Calculated properties

- gaseous SiH2(PMe3), name: dihydrido(trimethylphosphine)silicon: binary-encounter-Bethe (BEB) theory on G0W0 levels//ωB97X-D3(BJ) (remark: not checked against measurements) electron-impact ionization rate coefficient (Maxwellian electrons, kT = 2 eV) 1.4e-15 m³/s, electron-impact ionization rate coefficient (Maxwellian electrons, kT = 3 eV) 7.6e-15 m³/s, electron-impact ionization rate coefficient (Maxwellian electrons, kT = 5 eV) 3.7e-14 m³/s, electron-impact ionization rate coefficient (Maxwellian electrons, kT = 10 eV) 1.6e-13 m³/s
- protolysis of Rh(EtCp)(CO)2 with N2H4 in the gas phase, yielding Rh(NH2NH)(CO)2 + EtCpH, EtCpH: 1-ethylcyclopentadiene: ωB97X-D3(BJ) Rh-N distance (new bond in the first product) 2.01 Å, Rh-N Mayer bond order (new bond in the first product) 1.17, Hirshfeld charge on the Rh in the first product 0.15 e, H-C distance (new bond in the second product) 1.11 Å, H-C Mayer bond order (new bond in the second product) 0.92
- amorphous InGaZnO4 surface at a coverage of 6.9 OH per nm², surface O atom (bonded to Zn and Ga, and to Sn of the adsorbate; 0.5 Å below the adsorbate-free surface's top heavy atom) beside the adsorbed product of the step O-SnMe(NMe2)2* + H2O → O-SnMe(NMe2)(OH)* + HNMe2 (earlier: SnMe(NMe2)3 binds at O-H and loses NMe2 as HNMe2), coverage = 0.86/nm2: r²SCAN on r²SCAN+rVV10 geometries (remark: one small patch, and a learned potential made the glass; the surface is metastable, as it has a lower form; the product may have lower forms) Bader charge of O (ground state) -1.27 e, Bader charge of O (with the core hole, counting its charge) -0.78 e
- the aqueous cleavage of the Sc-N bond of ScF2(H2O)-NHSc(OH)2(H2O) (a cluster model of ScN) by HCl, 3 further explicit waters, etchant at 1 mol/L, its parts already together, a path on which the metal first binds the new group: B3LYP-D4/C-PCM (remark: this method missed its lab check; the metal has fewer neighbors than in many solids, so may react far more easily than its film; the metal may hold too few waters; ωB97M-V's barriers on metals are below measured ones; forms with a further bridge, which can be much lower, were left out) Gibbs energy rise at 25 °C (between the two points that set ωB97M-V's barrier) 54.7 kJ/mol
- gas-phase proton-transfer reaction CrO2Cl2 + N2H4 → CrO2(NH2NH)Cl + HCl: ωB97X-D3(BJ) Cr-N distance (new bond in the first product) 1.91 Å, Cr-N Mayer bond order (new bond in the first product) 1.53, Hirshfeld charge on the Cr in the first product 0.66 e, H-Cl distance (new bond in the second product) 1.28 Å, H-Cl Mayer bond order (new bond in the second product) 0.99
- ZrB2 (space group P6/mmm, No. 191), magnesium diffusion by exchange with a vacancy, substitutional on the Zr site, paired with V_Zr: r²SCAN Bader charge of Mg (in the lowest state) 1.68 e, magnetic moment of Mg (in the lowest state) 0 μB, relaxation volume (in the lowest state) -5.3 Å³, shortest Mg-B distance (in the lowest state) 2.50 Å, shortest Mg-Zr distance (in the lowest state) 3.15 Å
- IrSi (space group Pnma), Rh migration by the vacancy mechanism, starting from Rh on Si's site and a vacancy of Si, whose lowest pair has Rh moved to Ir's site, axes b < a < c, rich limits set by the pure elements or spontaneous vacancies, ignoring other compounds: RPBE on r²SCAN geometries (remark: the same calculation in r2SCAN missed its lab check; an upper bound; diffusion in real samples may be far faster) activation energy of diffusion with equilibrium vacancies (Ir-rich) 2.13 eV, activation energy of diffusion with equilibrium vacancies (Si-rich) 3.46 eV
- a Si vacancy with added 2 H near the interface of pseudomorphic Si0.75Ge0.25 on Si(001), 3.4 Å into the Si from interface 1: HISS (remark: one site in one model; a nearby site is lower; a lower state of another sort isn't counted; not checked against measurements) passivation reaction energy (negative if exothermic) exchanging atoms with H2 molecules (Fermi level at mid-gap of Si0.75Ge0.25) -2.03 eV
- amorphous mixed oxide of indium, gallium and zinc in the atomic proportions 1:1:4, O atom (bonded to 2 In, 1 Ga and 1 Zn; 3.10 Å from the defect) at an O vacancy (charge +2; the missing O was bonded to 2 In and 2 Zn; nearest metals Zn at 2.2 Å, Zn at 2.2 Å, Ga at 2.7 Å, In at 2.8 Å and In at 2.9 Å): LAK on r²SCAN geometries (remark: such values missed their lab check; a learned potential made the glass) quadrupole coupling C_Q of ¹⁷O 2.05 MHz
- cyclo[C(CHCH2)CHCHCHCH](ads) → cyclo[C(CHCH)CHCHCHCH](ads) + H(ads) over Al-terminated Ni2Al3 (10-11): RPBE//rev-vdW-DF2 (remark: not checked against measurements) reaction energy (each species adsorbed separately) 0.44 eV
- amorphous In-Ga oxide (In:Ga = 3:1), In atom (bonded to 6 O and 1 H; to 6 O without the defect; 2.37 Å from the defect) at interstitial H (charge -1; as H on metal; nearest metals Ga at 1.6 Å, In at 2.4 Å, In at 3.1 Å, In at 3.3 Å and Ga at 3.6 Å): r²SCAN (remark: such values missed their lab check, which had only other elements; a learned potential made the glass; usually not the lowest form at this charge; includes a lasting rearrangement of the glass) quadrupole coupling C_Q of ¹¹⁵In -282 MHz, field-gradient asymmetry η 0.35
- w-AlN, Co_{Al} center, charge 0, spin 2, about Cs symmetry, nucleus: Al with 4 N at 1.88 to 1.90 Å, 3.09 Å from the atom with the most spin: DD-PBE0 on HSE06 geometries (remark: the isotropic part lacks core polarization) isotropic ²⁷Al hyperfine coupling a 1.53 MHz, axial ²⁷Al hyperfine coupling b (A∥ = a + 2b) 0.75 MHz
- a single P adatom on Fe(100): RPBE (remark: not checked against measurements) adsorption energy from the free atom (negative if bound) -5.314 eV
- alpha-Al2O3, (Mg_{Al} + Mg_{Al}) complex, charge 0, spin 1, about Ci symmetry, nucleus: O with 3 Al at 1.82 to 1.94 Å and 1 Mg at 1.94 Å, 2.86 Å from the atom with the most spin, mean of 2 alike: PBEsol on HSE06 geometries isotropic ¹⁷O hyperfine coupling a -0.22 MHz, axial ¹⁷O hyperfine coupling b (A∥ = a + 2b) -3.29 MHz, quadrupole coupling eQVzz/h of ¹⁷O 2.51 MHz, net spin on the atom (in its Voronoi cell) 0.042 electrons
- T-phase (P42/nmc) HfO2 (101) film with 5 layers of metal ions and vacuum on both sides, indices referred to a 3.6 × 3.6 × 5.2 Å cell, 1 × (2 N substituting for 3 O) per 45 Å² surface cell on each side: r²SCAN on r²SCAN+rVV10 geometries (remark: not checked against measurements; the bare film is only metastable; it may have no barrier to the lower form; only metastable) energy change from the bare film (per 3 O replaced by 2 N, taking up NH3 and giving off H2O, negative if favorable) 5.127 eV
- amorphous In-Ga-O with In:Ga = 1:1, O atom (bonded to 2 In and 2 Ga at 1.93 to 2.22 Å), defect-free, melt-quenched sample 6: r²SCAN with semicore states (remark: such values missed their lab check; a learned potential made the glass; the sign means little, as η is near 1) quadrupole coupling C_Q of ¹⁷O 1.87 MHz